Crystal	Symmetry	Case	Functional	Remark	Mean electron effective mass [electron masses]	lab value
LaLuY₂O₆	Cm	-	GGA-PBEsol	doubtful	1.11	-
Mg₅HgSTeSe₄	Cm	-	GGA-PBE	-	0.17	-
Al2PAs	Pm	-	RPBE	-	0.32	-
3R-MoS2	R3m	sheet, 3 layers	PBE+D3(BJ)	-	0.74	-
ordered Hf₀.₅Ti₀.₅Cl₄	P2	-	optB88-vdW	doubtful	4.57	-
RbK₃Hg₂O₄	Amm2	-	GGA-PBEsol	doubtful	0.79	-
body-centered tetragonal C	-	-	GGA-PBE	-	0.40	C (diamond, Fd-3m): electron mass = 0.386 m_e (single crystal, conductivity, time-resolved cyclotron resonance)
Sn2PtS3Se3	Cm	-	optB88-vdW	doubtful	0.61	-
CaZnCd2O4	P-42m	-	GGA-PBE	-	0.22	-
YGaO₃	R-3c	-	r2SCAN meta-GGA	-	0.51	-
GeP	C2/m	2D form, thickness 1 layer	DFT-LDA	-	0.26	-
ordered Mg₀.₅Cd₀.₅Cl₂	C2/m	-	PBE+D3(BJ)	-	0.45	-
ordered Mg₀.₂Zn₀.₈O	Imm2	-	r²SCAN+D3(BJ)-ATM	-	0.24	-
ordered Rb₀.₅Na₀.₅O	Pmmn	-	r2SCAN meta-GGA	-	0.88	-
Sr2CaMoO6	Fm-3m	-	r2SCAN meta-GGA	doubtful	0.90	-
CdSiO₃	R32	-	AM05	-	0.25	-
InAl₂GaAs₃Sb	Cm	-	r2SCAN meta-GGA	doubtful	0.18	-
WMoSe4	Pmma	sheet, 1 layer	r²SCAN+rVV10	-	0.43	-
HgZn₇Se₄S₄	Pm	-	GGA-PBE	-	0.11	-
CdSnSiGeO₇	P1	-	mBJ	-	0.40	-
LiCrPBr	P3m1	-	GGA-PBE	-	1.09	-
Sc3In3Y2N8	Pm	-	mBJ	-	0.44	-
ScIn₂AlO₆	R3	-	GGA-PBEsol	-	0.32	-
KNaSb2O6	R3	-	GGA-PBE	-	0.42	-